Within r2SCAN+rVV10, Rb2BaCrI6 in No. 2 is found to have an average volume per atom of 41.5 Å3/atom.
NaBeSb in P4/nmm was studied in HSE, where its E_f equals -0.23 eV/atom.